First-principles data

At the RPBE on rescaled r2SCAN geometries level, cleavage fracture on a (111) plane decorated with Ca_Al substitutional defects in Al (Fm-3m) (3.63 Ca atoms/nm² (1 per 4 primitive surface cells), charge-neutral supercell, cleaved between atomic layers 2.30 Å apart) (remark: the same calculation in r2SCAN missed its lab check) shows a change in relaxed cleavage energy per calcium atom (energy of segregation from the crystal to the cleaved surface, negative means embrittlement) of -1.05 eV and a relative change in relaxed work of separation with respect to the pure crystal of -38.9 %.